hcp Ni in P63/mmc was studied in GGA-PBEsol, where its total magnetic moment per atom equals 0.64 μ_B/atom. In experiments on Ni (Fm-3m), the saturation moment per atom is 0.6 μB (bulk).
L12 Fe₃Pd was studied in GGA-PBEsol, where its total magnetic moment per atom equals 2.09 μ_B/atom.
Within LDA, tetragonal rutile VO₂ is found to have a total magnetic moment per atom of 0.28 μ_B/atom.
Within rSCAN, EuSi₂ in P4₁32 is found to have a total magnetic moment per atom of 2.33 μ_B/atom.